First-principles data

Compound & Case & Method & Remark & Segregation energy from the same defect in bulk MoSi2 (negative if bound) [eV] \\
\hline
diffusion of the Mo self-interstitial along the coincidence interface of tetragonal MoSi2(110) with β-Si3N4(0001) & near-coincidence 3:1 cell, rotated through 29.9°, Si$_3$N$_4$ layer under 3.1% and 2.8% in-plane strain & PBEsol & the same calculation in r2SCAN missed its lab check; an idealized interface; metastable, as the host can rebuild around the defect & -7.18 \\
diffusion of the Mo self-interstitial along the (112)[1-10] symmetric tilt grain boundary in C11b MoSi2 & - & r2SCAN & not checked against measurements & -5.93 \\